1. the gas-phase dissociative electron attachment e⁻ + IrMe3 → IrMe2 + CH3⁻: B2GP-PLYP-D3(BJ)//ωB97X-D3(BJ) (remark: not checked against measurements) thermochemical reaction threshold ΔE(0 K) 2.76 eV
2. the gas-phase dissociative electron attachment e⁻ + SiH(OMe) → Si(OMe) + H⁻: CCSD(T)//ωB97X-D3(BJ) (remark: not checked against measurements) thermochemical reaction threshold ΔE(0 K) 2.46 eV
3. the gas-phase ion-pair formation e⁻ + Mg(O2CH)2 → Mg(O2CH)⁺ + O2CH⁻ + e⁻: CCSD(T)//ωB97X-D3(BJ) (remark: not checked against measurements) thermochemical reaction threshold ΔE(0 K) 9.17 eV
4. gas-phase dissociative ionization e⁻ + PdCl2(PMe3) → PdCl2 + PMe3⁺ + 2 e⁻: ωB97M-V//ωB97X-D3(BJ) (remark: not checked against measurements) thermochemical reaction threshold ΔE(0 K) 10.84 eV
5. gas-phase dissociative electron attachment e⁻ + Ir(C5Me5)(CO)2 → Ir(CO)2⁻ + C5Me5: PBE0-D3(BJ)//ωB97X-D3(BJ) (remark: not checked against measurements) thermochemical reaction threshold ΔE(0 K) 2.10 eV
6. the gas-phase dissociative ionization e⁻ + GaMe(OiPr) → Ga(OiPr)⁺ + CH3 + 2 e⁻: ωB97M-V//ωB97X-D3(BJ) (remark: not checked against measurements) thermochemical reaction threshold ΔE(0 K) 9.69 eV
7. ionizing electron–Si(NH2)2 collision in the gas phase that yields the Si(NH2) cation, a neutral NH2 fragment and 2 free electrons: CCSD(T)//ωB97X-D3(BJ) (remark: not checked against measurements) thermochemical reaction threshold ΔE(0 K) 11.08 eV
8. the gas-phase ion-pair formation e⁻ + IrOBr4 → IrBr4⁺ + O⁻ + e⁻: PBE0-D3(BJ)//ωB97X-D3(BJ) (remark: not checked against measurements) thermochemical reaction threshold ΔE(0 K) 10.30 eV
9. gas-phase electron-impact dissociative ionization SnHI + e⁻ → I⁺ + SnH + 2e⁻: r2SCAN-D4//ωB97X-D3(BJ) (remark: not checked against measurements) thermochemical reaction threshold ΔE(0 K) 13.12 eV
10. gas-phase dissociative electron attachment e⁻ + SiMe(NCO) → Si(NCO)⁻ + CH3: B2GP-PLYP-D3(BJ)//ωB97X-D3(BJ) (remark: not checked against measurements) thermochemical reaction threshold ΔE(0 K) 1.82 eV
11. gas-phase dissociative ionization e⁻ + SiMe2F2 → SiMe2F + F⁺ + 2 e⁻: B2GP-PLYP-D3(BJ)//ωB97X-D3(BJ) (remark: not checked against measurements) thermochemical reaction threshold ΔE(0 K) 24.32 eV
12. gas-phase dissociative electron attachment e⁻ + Ti(SiH3)(OMe)3 → Ti(SiH3)(OMe)2 + OCH3⁻: ωB97M-V//ωB97X-D3(BJ) (remark: not checked against measurements) thermochemical reaction threshold ΔE(0 K) 2.73 eV
13. gas-phase dissociative ionization e⁻ + Nb(NtBu)H → Nb(NtBu) + H⁺ + 2 e⁻: B2GP-PLYP-D3(BJ)//ωB97X-D3(BJ) (remark: not checked against measurements) thermochemical reaction threshold ΔE(0 K) 16.38 eV
14. the gas-phase dissociative electron attachment e⁻ + OsO2 → OsO + O⁻: PBE0-D3(BJ)//ωB97X-D3(BJ) (remark: not checked against measurements; a ground state's spin is unsure; lacks the spin-orbit correction) thermochemical reaction threshold ΔE(0 K) 5.08 eV
15. the gas-phase dissociative electron attachment e⁻ + Al(allyl)Me2 → Al(allyl)Me + CH3⁻: ωB97M-V//ωB97X-D3(BJ) (remark: not checked against measurements) thermochemical reaction threshold ΔE(0 K) 3.46 eV
16. the gas-phase dissociative ionization e⁻ + Sn(OtBu)4 → Sn(OtBu)3⁺ + OtBu + 2 e⁻: ωB97M-V//ωB97X-D3(BJ) (remark: not checked against measurements) thermochemical reaction threshold ΔE(0 K) 10.27 eV
17. gas-phase dissociative ionization e⁻ + ZrCp → Zr + Cp⁺ + 2 e⁻: r2SCAN-D4//ωB97X-D3(BJ) (remark: not checked against measurements; a ground state's spin is unsure; an atom's spin-orbit lowering may be too small) thermochemical reaction threshold ΔE(0 K) 12.49 eV
18. electron-attachment-induced cleavage of vapor-phase SbOBr2 into neutral SbOBr and the atomic bromine anion: CCSD(T)//ωB97X-D3(BJ) (remark: not checked against measurements) thermochemical reaction threshold ΔE(0 K) -2.27 eV
19. gas-phase dissociative ionization e⁻ + Sn(OtBu)2 → Sn(OtBu) + OtBu⁺ (rearranged) + 2 e⁻: ωB97M-V//ωB97X-D3(BJ) (remark: not checked against measurements) thermochemical reaction threshold ΔE(0 K) 9.39 eV
20. the gas-phase ion-pair formation e⁻ + TeH(NHMe) → TeH⁻ + NHMe⁺ (rearranged) + e⁻: PBE0-D3(BJ)//ωB97X-D3(BJ) (remark: not checked against measurements) thermochemical reaction threshold ΔE(0 K) 5.93 eV
21. gas-phase dissociative electron attachment e⁻ + ZrCl(OEt) → ZrCl⁻ + OEt: PBE0-D3(BJ)//ωB97X-D3(BJ) (remark: not checked against measurements; a ground state's spin is unsure; a structure keeps a stray imaginary mode) thermochemical reaction threshold ΔE(0 K) 4.06 eV
22. gas-phase electron-impact dissociative ionization CBr + e⁻ → Br⁺ + C + 2e⁻: PBE0-D3(BJ)//ωB97X-D3(BJ) (remark: not checked against measurements) thermochemical reaction threshold ΔE(0 K) 15.32 eV
23. gas-phase dissociative electron attachment e⁻ + YCl2(OEt) → YCl(OEt)⁻ + Cl: PBE0-D3(BJ)//ωB97X-D3(BJ) (remark: not checked against measurements) thermochemical reaction threshold ΔE(0 K) 4.22 eV
24. electron-attachment-induced cleavage of vapor-phase CH3I into neutral CH3 and the atomic iodine anion: r2SCAN-D4//ωB97X-D3(BJ) (remark: not checked against measurements) thermochemical reaction threshold ΔE(0 K) -0.79 eV
25. the gas-phase ion-pair formation e⁻ + HfCl3(OtBu) → HfCl3⁻ + OtBu⁺ (rearranged) + e⁻: r2SCAN-D4//ωB97X-D3(BJ) (remark: not checked against measurements) thermochemical reaction threshold ΔE(0 K) 10.19 eV
26. gas-phase dissociative electron attachment e⁻ + Mg(vinyl)Cl → MgCl⁻ + C2H3: PBE0-D3(BJ)//ωB97X-D3(BJ) (remark: not checked against measurements) thermochemical reaction threshold ΔE(0 K) 1.36 eV
27. gas-phase electron-impact dissociative ionization e + RuClBr3 → RuBr3⁺ + Cl + 2e: CCSD(T)//ωB97X-D3(BJ) (remark: not checked against measurements; some of this molecule's thresholds have a large triples correction; a ground state's spin is unsure) thermochemical reaction threshold ΔE(0 K) 11.60 eV
28. electron-attachment-induced cleavage of vapor-phase TeCl(SH) into neutral Te(SH) and the atomic chlorine anion: CCSD(T)//ωB97X-D3(BJ) (remark: not checked against measurements) thermochemical reaction threshold ΔE(0 K) -0.97 eV
29. gas-phase dissociative ionization e⁻ + YCl3(NCMe) → YCl2(NCMe) + Cl⁺ + 2 e⁻, NCMe: acetonitrile: PBE0-D3(BJ)//ωB97X-D3(BJ) (remark: not checked against measurements) thermochemical reaction threshold ΔE(0 K) 17.98 eV
30. dissociative electron attachment to gas-phase SnH producing Sn⁻ and H: B2GP-PLYP-D3(BJ)//ωB97X-D3(BJ) (remark: not checked against measurements) thermochemical reaction threshold ΔE(0 K) 1.33 eV
31. the gas-phase dissociative electron attachment e⁻ + Al(C5Me5)Me2 → AlMe2⁻ + C5Me5: ωB97M-V//ωB97X-D3(BJ) (remark: not checked against measurements) thermochemical reaction threshold ΔE(0 K) 2.47 eV
32. gas-phase dissociative electron attachment e⁻ + InH2(NHtBu) → InH(NHtBu) + H⁻: r2SCAN-D4//ωB97X-D3(BJ) (remark: not checked against measurements) thermochemical reaction threshold ΔE(0 K) 2.24 eV